First-principles data

r2SCAN predicts that HfV3In2C2 in P3m1 has an electronic density of states near the Fermi level (within about 0.2 eV) of 0.644 states/eV per atom.

PET-OMat-S (machine-learned potential) gives MgGa2S2Se2 in P1 a bulk modulus K of 35 GPa.

MS-B86bl gives SrO2 in C2/c (remark: doubtful: the differences between the cells may be largely numerical noise or rounding) a hole effective mass (harmonic mean over directions) of 1.724 m0.

PBEsol gives Rh2CoPb in I4/mmm (+3% shear strain between [001] and [100]) a magnetic moment per atom of 0.6 μB per atom.